First-principles data

1. β-Si₃N₄, Sb_{N} center, N sublattice position coordinated by 3 Si atoms, mean separation 1.74 Å, total spin magnetization 1 μB (charge state -1), 0 μB (charge state -2), metastable state of the -2 defect: DD-r2SCAN (remark: it has rearranged away from the named sites; one charge is never the lowest (negative U)) ε(−/2−) − Ev 5.27 eV, Ec − ε(−/2−) 1.68 eV
2. the reaction CH3CHC(O)CHCHCCH* + O* → CH2CHC(O)CHCHCCH* + OH* on Mo(110): RPBE//rev-vdW-DF2 activation energy relative to the separately adsorbed reactants 1.52 eV
3. Ge(SiH₃)(OH)₂-SiH₃ + 2 HF reaction (aqueous, Ge-Si cleavage, SiGe cluster model), 3 additional explicit water molecules, 1 M preassociated etchant, direct pathway without adduct formation: ωB97M-V/SMD//B3LYP-D4 (remark: this method missed its lab check; the change with temperature is unreliable; ωB97M-V's barriers for Ge and SiGe are far above those from measured etch rates) Δ‡G at 80 °C (greatest increase from the reactants or any preceding local minimum) 162.7 kJ/mol, decadic logarithm of the Eyring–Polanyi rate per bond in s⁻¹ at 80 °C with the pre-formed etchant complex at 1 mol dm⁻³ -11.2
4. baddeleyite-type HfO₂, (Si_{Hf} + Nᵢ) complex, charge state +3, C1 symmetry: PBEsol at r2SCAN's lattice average N–O bond length over 2 bonds to the defect N 1.374 angstrom, average Si–O bond length over 3 bonds to the defect Si 1.738 angstrom
5. Ni₂Si [#62], random distribution of silicon vacancies, c = 12.0/100 per lattice site, or 36% relative to Si sites only: DFT-PBEsol (remark: the lattice partly rebuilt itself on relaxing; not fully relaxed) density of states at the Fermi level 0.69 states/(eV atom)
6. LiIn [Fd-3m], r2SCAN structure: r2SCAN + SOC (remark: the lattice has imaginary phonons at 295 K in one or more functionals) ρλ at constant λ 50.0 ×10⁻¹⁶ Ω m²
7. surface-bound PH₃ on PtSi (011) in the b < a < c axis setting, Si-terminated: detailed balance with unit sticking on RPBE//rev-vdW-DF2 (remark: the same calculation in rev-vdW-DF2 missed its lab check on binding energies) log10(k_des/s⁻¹) at 200 °C 13.1, log10(k_des/s⁻¹) at 300 °C 13.4, log10(k_des/s⁻¹) at 400 °C 13.6
8. single Ru adatom on a pseudomorphic Cu monolayer on Ru(0001): r2SCAN+rVV10 (remark: this method missed its lab check on metal adatoms; the adatom is metastable, as it's lower once it enters or rearranges the surface; it's partly embedded in the top layer; the added element's arrangement is assumed) adatom binding energy relative to the free atom (negative = bound) -4.146 eV
9. gas-phase reaction AlCl2(OEt) → AlCl(OEt) + Cl: ωB97M-V//PBE0-D3(BJ) (remark: not checked against measurements) BDE at 298 K 497.9 kJ/mol, reaction Gibbs energy, ΔrG, at T = 298 K and p = 1 bar 458 kJ/mol, reaction Gibbs energy, ΔrG, at T = 500 K and p = 1 bar 430 kJ/mol, reaction Gibbs energy, ΔrG, at T = 700 K and p = 1 bar 402 kJ/mol
10. bare Pt(111) slab, C atom (in C9H9O3Ru; bonded to 2 H, C and Ru; C-C 1.44 Å, C-Ru 2.20 Å) of the adsorbed product of the step Ru(dmbd)(CO)3 → C9H9O3Ru* + H* (Ru(dmbd)(CO)3 dissociates at a C-H bond of one of the diene's methyls; dmbd = 2,3-dimethylbutadiene), surface coverage 0.94 nm⁻²: RPBE ΔSCF on r2SCAN+rVV10 geometries (remark: its lab check passed, but had no case like this; the program warned about the relaxation's electronic state; the product may have lower forms) C 1s XPS peak position on a Fermi-referenced binding-energy scale calibrated with one measured line 283.38 eV
11. HNMe2 adsorbed on bare Si(100), with buckled dimers (p(2×2)), coverage 0.85 per nm², intact: ωB97M-V//r2SCAN+rVV10 (remark: the same calculation in r2SCAN+rVV10 missed its lab check) adsorption energy E_ads (negative = exothermic) -2.15 eV
12. amorphous InGaZnO4 of low density (5.53 g/cm³), O atom (bonded to 2 Ga and 1 Zn at 1.83 to 1.99 Å), defect-free, quenched sample 4: HSE06 on r2SCAN geometries (remark: such values missed their lab check; a learned potential made the glass) ¹⁷O C_Q 5.85 MHz
13. monolayer NbOBr₂ in the NbOI₂ structure, at +4% strain along the metal-oxygen chain axis with the other axis held, in a form with no polar shift, on the polar form's lattice: DFT (r2SCAN) (remark: not checked against measurements) energy referenced to the polar configuration 412.80 meV per 8-atom cell
14. In-Zn-O in the amorphous phase (In:Zn at. ratio 2:1), In atom (bonded to 5 O; to 6 O without the defect; 2.92 Å from the defect) at interstitial H (charge +1; as a hydroxyl; nearest metals In at 2.4 Å, In at 2.7 Å, In at 2.8 Å, In at 2.9 Å and In at 3.3 Å): HSE06 on r2SCAN geometries (remark: such values missed their lab check, which had only other elements; a learned potential made the glass) C_Q (e²qQ/h) of ¹¹⁵In 189 MHz
15. (110) MgF₂, ligand transfer F* + Hacac → acac* + HF, which hands acac to a top Mg atom (originally bonded to 5 F), 1.58 nm² surface cell: r2SCAN+rVV10 zero-point correction to the adsorption energy before reaction 0 eV
16. substitutional F impurity at a lattice site 4.6 Å beneath the (100) surface of W, F displaced from the lattice site after relaxation: RPBE on rescaled rev-vdW-DF2 geometries (remark: the same calculation in rev-vdW-DF2 missed its lab check on pure metals) E_sub (F from HF(g) − ½H₂(g), W to W(s)) 5.36 eV
17. gas-phase reaction Ti(CF3)(NMe2)3 → Ti(NMe2)3 + CF3: ωB97M(2)//PBE0-D3(BJ) BDE at 298 K 317.5 kJ/mol
18. the aqueous cleavage of the Nb-O bond of NbO(OH)2-ONbO(OH)2 (a cluster model of Nb2O5) by acid hydrolysis with H3O⁺, 3 further explicit waters, etchant at 1 mol/L, hydrolysis: r2SCAN-D4/SMD//B3LYP-D4 (remark: this method missed its lab check; in ωB97M-V/SMD it lies below a neighboring minimum, so is no barrier from that side; includes the metal's uptake of water; the metal may hold too few waters; forms with a further bridge, which can be much lower, were left out) Gibbs energy of the activated complex for niobium–oxygen bond rupture minus that of the isolated reactants at 25 °C 31.9 kJ/mol
19. aqueous cleavage of the Si-O bond of Si(OSi(OH)3)(OH)2-OSi(OH)3 (a cluster model of SiO2) by HF with H3O⁺, 3 extra explicit H2O, [preassociated etchant] = 1 M, associative mechanism: ωB97M-V/SMD//B3LYP-D4 (remark: this method missed its lab check) product-complex free energy at 25 °C, referenced to the free reactants 3.8 kJ/mol
20. Ta [#229], unsupported Ø 0.46 nm nanowire with [100] axial orientation, made, 3 atoms per unit cell, T = 300 K, transport along the wire axis: DFT (r2SCAN) (remark: not checked against measurements; magnetic here, unlike the bulk, perhaps spuriously; functionals differ widely on its moments; another spin state competes) ballistic conductance 2.02 G₀, Sharvin conductance per unit cross section GSh/A 0.955 ×10¹⁵ S/m², ballistic conductance per area normalized to the bulk value 0.543, conductivity ratio σ/σ_bulk assuming equal, constant relaxation times 0.402, majority-spin fraction of the ballistic conductance 25 %
21. Y₃Ni₄B₄C₃ [#139], cell and coordinates from the r²SCAN meta-GGA: r2SCAN + SOC vF (Fermi-surface average) 4.19 ×10⁵ m/s
22. gaseous Ga(Me-amd), name: (N,N'-dimethylacetamidinato)gallium: ωB97M-V//ωB97X-D3(BJ) gallium 4s content of the orbital vacated by vertical electron removal 38 %, nitrogen 2p content of the orbital vacated by vertical electron removal 26 %, gallium 4p content of the orbital vacated by vertical electron removal 21 %, carbon 2p content of the orbital vacated by vertical electron removal 6 %, RMS radius of the orbital vacated by vertical ionization 2.0 angstrom
23. a free-standing (111) film of 5 cation layers cut from monoclinic (P21/c) Hf0.5Zr0.5O2, Hf and Zr in alternate planes, with 3 HCl taken up on each face per 49 Å² cell: r2SCAN+rVV10 (remark: not checked against measurements; sensitive to the arrangement of H) interlayer relaxation between cation layers 1 and 2 relative to the bulk (numbered from the surface with the higher vacuum level) 0.5 %, interlayer relaxation between cation layers 2 and 3 relative to the bulk (numbered from the surface with the higher vacuum level) 0.3 %, interlayer relaxation between cation layers 3 and 4 relative to the bulk (numbered from the surface with the higher vacuum level) -0.1 %, interlayer relaxation between cation layers 4 and 5 relative to the bulk (numbered from the surface with the higher vacuum level) -0.1 %
24. H at an interstitial site in amorphous In-Ga oxide (In:Ga = 1:2 at. ratio), realization no. 7 of the 180-atom cell: HSE06 + transition-state theory with r2SCAN prefactors (remark: a learned potential made the glass; the activation energy is too high, to judge by measurements) log10 diffusion coefficient (cm²/s) of the defect with charge +1 at T = 100 °C -19.0, log10 diffusion coefficient (cm²/s) of the defect with charge +1 at T = 200 °C -15.4, log10 diffusion coefficient (cm²/s) of the defect with charge +1 at T = 300 °C -13.0, log10 diffusion coefficient (cm²/s) of the defect with charge +1 at T = 400 °C -11.4